Simulation summary

1. Cu7AgP16 (space group P1, No. 1), temperature: 600, bands: hse06, carriers: holes, doping: 19: AMSET without the carriers' screening of phonons (r²SCAN's bands fitted to HSE06's, with spin-orbit coupling) share of polar phonons in the pure crystal's scattering of holes at 600 K 60 %, rate at which polar phonons scatter holes in the pure crystal at 600 K 10.4 per ps, conductivity with 10¹⁹ holes per cm³ at 600 K by AMSET 122 S/cm, Seebeck coefficient with 10¹⁹ holes per cm³ at 600 K by AMSET 470 μV/K
2. BaY4Ge3Si2O17 (space group P-1, No. 2): hybrid DFT (HSE06) volume 14.0 Å³ per atom
3. MgBe3Se4 (space group I-42m, No. 121): DFT (r2SCAN) electronic permittivity by r2SCAN 5.25
4. anti-La2O3-type Mg3N2, (0001) facet: DFT (r2SCAN) surface energy 0.75 J/m²
5. ZnBr2 (space group Ibam), (120) surface: r²SCAN+rVV10 surface energy 0.11 J/m²
6. Sc9Mg3O2 (space group P-3m1, No. 164), (02-21) facet: DFT (r2SCAN) surface energy 1.26 J/m²
7. BaScGe2 (space group Cmcm, No. 63): DFT (PBEsol) bulk modulus 50 GPa
8. Zn3Ga9O16 (space group P-4m2, No. 115): DFT (r2SCAN) least plasma energy over polarisations 2.02 eV, ratio of the second-greatest to the greatest of the three principal plasma energies 1, share of sunlight that a flat surface absorbs 73 %, transmittance of daylight through a film 10 nm thick 98 %, plasmonic quality −ε1/ε2 at 633 nm 0.00, reflectance at 633 nm 2 %
9. TbGeH2 (space group Cmcm, No. 63): DFT (r2SCAN) (remark: 4f moments left out) net magnetic moment 0.00 μB per atom
10. SrLa2C6 (space group P21, No. 4): DFT (r2SCAN) lattice thermal conductivity in its best direction at 300 K by the Boltzmann equation in r2SCAN 3.36 W/(m K)
11. Ni2Cu5Be (space group P4/mmm, No. 123): DFT (r2SCAN) theoretical band gap 0.00 eV
12. Tl2Mg3Te4 (space group P-3m1): r²SCAN+rVV10 theoretical least direct gap 1.31 eV
13. MgSnTeO6 (space group P312): DFT (r2SCAN) net magnetic moment 0.00 μB per atom
14. WMo2Sb4AsTe2 (space group I4/mmm): r²SCAN+rVV10 volume 21.5 Å³ per atom
15. Y5Ga2Pb13 (space group P2/m, No. 10): DFT (r2SCAN) net magnetic moment 0.00 μB per atom
16. O1-NiO2 (space group P-3m1), wavelength: 589: HSE06 with independent particles, at 589 nm refractive index at 589 nm, if that lies below the direct gap, on HSE06's bands 3.14, birefringence at 589 nm, if that lies below the direct gap, on HSE06's bands 0.673